At the hybrid DFT (HSE06) level, Hf substituting for Ti (site 2 of 3) in Ti5Ru6Zn [C2/m] (1 in 10) shows a DOS within ~0.4 eV of EF of 0.360 states/eV per atom.

At the hybrid DFT (HSE06) level, Al19MgMo4 [P1] (small pair separation) shows a DOS within ~0.4 eV of EF of 0.147 states/eV per atom.

According to MS0, a Zr atom occupying a Ti lattice site (site 2 of 2) in GaTi8C4 [I4/m] (6.25% Zr substitution) has a DOS within ~0.4 eV of EF of 0.551 states/eV per atom.

According to HSE03, a neutral V-on-Sn antisite (10-fold site) in ZrV6Sn4 [C2/m] (33-atom cell) has a DOS within ~0.4 eV of EF of 0.471 states/eV per atom.

At the DFT (r2SCAN) level, Cu4Ca2SiAs3 [P-4m2] shows a DOS within ~0.4 eV of EF of 0.270 states/eV per atom.

At the hybrid DFT (HSE06) level, an Al atom occupying a B lattice site in Ni4CaB [P6/mmm] (1 in every 6 substituted) shows a DOS within ~0.4 eV of EF of 0.371 states/eV per atom.

According to DFT (r2SCAN), Hg2Pd2La [Fmmm] has a DOS within ~0.4 eV of EF of 0.523 states/eV per atom, a Hill shear modulus of 8.02 GPa, an aggregate Young's modulus Y (VRH) of 23.37 GPa, a polycrystalline Poisson's ratio ν (Hill average) of 0.456, a longitudinal wave speed cL in a polycrystal of 2.986 km s⁻¹ and a vt (polycrystal) of 0.849 km s⁻¹.

At the OFR2 level, AuAs2F12 [P-1] shows a DOS within ~0.4 eV of EF of 0.180 states/eV per atom.